Calculated properties

| crystal | space group | system | method | remark | E_vac − E_CBM [eV] |
|---|---|---|---|---|---|
| ordered In0.5Al0.5Cl3 | - | Se_Cl in a sheet, 1/24 substitution | BLYP | doubtful | 6.24 |
| ordered SnS0.2Se0.8(100) surface | No. 12 | thickness t = 12.1 Å | DFT-LDA | - | 4.26 |
| ordered Cd0.5Zn0.5O(010) surface | No. 33 | thickness t = 13.7 Å | HSEsol | - | 4.80 |
| SnPb4Se5(100) surface | No. 71 | thickness t = 8.6 Å | GAM | - | 3.39 |
| AgScSe2(10-10) surface | No. 164 | thickness t = 13.4 Å | LAK | - | 4.36 |
| SrTiSb2 | R-3m | (11-20) surface, 8.2 Å film | r²SCAN | - | 3.56 |
| SnMgSi2O6 | No. 146 | two-dimensional (2D) nanosheet, 2 layers thick | HSE06+D3 | doubtful | 0.71 |
| ScSb5Se6Te3 | - | two-dimensional (2D) nanosheet | r²SCAN | doubtful | 3.83 |